First-principles data

ZrSeTe [P21/m], Br substituting for Te, 25% Br
functional: r2SCAN+D3(BJ)+SOC
computed ε(lowest unoccupied) − ε(highest occupied): 0.000 eV

Al₆Ge₅ [R3̄c], substitutional Bi on the Al site, 2.78% Bi doping
functional: PBEsol
computed ε(lowest unoccupied) − ε(highest occupied): 0.027 eV

Ca₂LaAgF₈ [I4/mmm], neutral Ca vacancy defect, simulation box of 24 atoms
functional: ωB97X
computed ε(lowest unoccupied) − ε(highest occupied): 8.175 eV
net spin magnetization integrated over the cell: 2 Bohr magnetons
highest spin moment of any atom: 0.726 Bohr magnetons

zinc-blende HgSe [F4̄3m], substitutional Cu on the Hg site, site fraction 1/16
functional: r2SCAN
computed ε(lowest unoccupied) − ε(highest occupied): 0.000 eV

In₄Ga₃Sb₇ [R3], neutral Sb vacancy defect (site 1 of 3), simulation box of 28 atoms
functional: LDA
computed ε(lowest unoccupied) − ε(highest occupied): 0.000 eV

LiLa₂RuO₆ [P2₁/c], neutral La vacancy defect, simulation box of 40 atoms
functional: HISS
remark: not the ground state
computed ε(lowest unoccupied) − ε(highest occupied): 1.662 eV
net spin magnetization integrated over the cell: 9 Bohr magnetons
highest spin moment of any atom: 1.866 Bohr magnetons

MgP₂ [Cmce], substitutional Sn on the P site (4-fold site), site fraction 1/24
functional: LDA
computed ε(lowest unoccupied) − ε(highest occupied): 0.000 eV

tavorite LiFeSO₄F
functional: HSE06
computed ε(lowest unoccupied) − ε(highest occupied): 4.142 eV
highest spin moment of any atom: 3.586 Bohr magnetons

ordered Ge₀.₈₇₅Si₀.₁₂₅ [Pm], neutral Ge vacancy defect (site 1 of 14), simulation box of 32 atoms
functional: HSE06
remark: doubtful: the moment doesn't fit the electron count, so bands are partly filled on this k-mesh
computed ε(lowest unoccupied) − ε(highest occupied): 0.000 eV
net spin magnetization integrated over the cell: 0.750 Bohr magnetons
highest spin moment of any atom: 0.130 Bohr magnetons

ZrGe5N8 [I-4], neutral Ge vacancy (site 1 of 2), 28-atom cell
functional: PBEsol
computed ε(lowest unoccupied) − ε(highest occupied): 0.044 eV

SnGe₂Se₂Te [P3m1], substitutional Ga on the Ge site (site 2 of 4), site fraction 1/12
functional: PBEsol
remark: doubtful: it relaxed to a cell whose proportions differ from the given one's by over 8%
computed ε(lowest unoccupied) − ε(highest occupied): 0.000 eV

TaAs [I4₁md], substitutional Ca on the Ta site, site fraction 1/18
functional: PBEsol
computed ε(lowest unoccupied) − ε(highest occupied): 0.000 eV

SnGe4SiN8 [F-43m], neutral Ge-on-N antisite (next to 3 Ge and 1 Si), 28-atom cell
functional: OFR2
computed ε(lowest unoccupied) − ε(highest occupied): 0.000 eV

MgCd₂SSe₂ [P3m1], substitutional Bi on the Se site (next to 3 Cd and 3 Mg), site fraction 1/18
functional: r2SCAN
remark: doubtful: the moment doesn't fit the electron count, so bands are partly filled on this k-mesh
computed ε(lowest unoccupied) − ε(highest occupied): 0.000 eV

Sn₃GeSSe₇ [P3m1], substitutional Br on the Se site (site 6 of 7), site fraction 1/21
functional: PBEsol+D3(BJ)
computed ε(lowest unoccupied) − ε(highest occupied): 0.000 eV

BaCaHf₂O₆ [Imm2], substitutional N on the O site (site 2 of 3), site fraction 1/18
functional: DD-RSH-CAM
computed ε(lowest unoccupied) − ε(highest occupied): 3.558 eV
net spin magnetization integrated over the cell: 1 Bohr magnetons
highest spin moment of any atom: 0.577 Bohr magnetons

Cu2CdSnTe4 [I-42m], Mo substituting for Cd, 1 in 4
functional: r2SCAN+rVV10
remark: doubtful: the moment doesn't fit the electron count, so bands are partly filled on this k-mesh
computed ε(lowest unoccupied) − ε(highest occupied): 0.000 eV

Ag₂CdSnSTe₃ [Cm]
functional: HISS
computed ε(lowest unoccupied) − ε(highest occupied): 1.017 eV

α-cristobalite SiO2 [P41212], H substituting for O, 1 in 32
functional: mBJ
computed ε(lowest unoccupied) − ε(highest occupied): 5.792 eV

La₅Ru₃Ga₂ [I2₁3], substitutional Ge on the Ga site, site fraction 1/8
functional: r2SCAN+D3(BJ)-ATM
computed ε(lowest unoccupied) − ε(highest occupied): 0.000 eV

CdHg₂SeTe₂ [I4̄m2], substitutional Bi on the Te site, site fraction 1/10
functional: HSE06
remark: doubtful: the moment doesn't fit the electron count, so bands are partly filled on this k-mesh
computed ε(lowest unoccupied) − ε(highest occupied): 0.000 eV
net spin magnetization integrated over the cell: 0.500 Bohr magnetons
highest spin moment of any atom: 0.091 Bohr magnetons

SnGe₈Si₃ [Pmm2]
functional: SOGGA11
computed ε(lowest unoccupied) − ε(highest occupied): 0.000 eV

In2Al2P3As [P3m1], Sn substituting for Al (next to 1 As and 3 P), 1 in 8
functional: DD-r2SCANH
computed ε(lowest unoccupied) − ε(highest occupied): 0.000 eV

CdHgSSe [Cm], substitutional Br on the S site (site 1 of 4), site fraction 1/8
functional: r2SCAN+D3(BJ)-ATM
computed ε(lowest unoccupied) − ε(highest occupied): 0.000 eV

Hg₃Zn₅S₅Se₃ [P3m1]
functional: r2SCAN
computed ε(lowest unoccupied) − ε(highest occupied): 0.188 eV

CuZnP2O7 [C2]
functional: HSE06
computed ε(lowest unoccupied) − ε(highest occupied): 3.523 eV
highest spin moment of any atom: 0.813 Bohr magnetons

Pb₈S₄Se₃Te [P1̄], neutral Te-on-Pb antisite defect (site 1 of 4), simulation box of 32 atoms
functional: PBEsol
computed ε(lowest unoccupied) − ε(highest occupied): 0.000 eV

ordered GaP₀.₁₂₅As₀.₈₇₅ [R3]
functional: LDA
computed ε(lowest unoccupied) − ε(highest occupied): 0.000 eV

YCuSe₂ [P3m1], neutral Se vacancy defect (4-fold site), simulation box of 36 atoms
functional: HSE06
remark: doubtful
computed ε(lowest unoccupied) − ε(highest occupied): 2.179 eV

monoclinic As₂Se₃, substitutional I on the Se site (site 2 of 3), site fraction 1/24
functional: DD-RSH-CAM
computed ε(lowest unoccupied) − ε(highest occupied): 1.010 eV
net spin magnetization integrated over the cell: 1 Bohr magnetons
highest spin moment of any atom: 0.339 Bohr magnetons

Sn₂Ge₂SSe₇ [P3m1], neutral S-on-Se antisite defect (site 4 of 7), simulation box of 36 atoms
functional: SCAN
computed ε(lowest unoccupied) − ε(highest occupied): 0.127 eV

β-Ga₂Se₃, substitutional Mo on the Ga site (site 1 of 2), site fraction 1/12
functional: LDA
computed ε(lowest unoccupied) − ε(highest occupied): 0.000 eV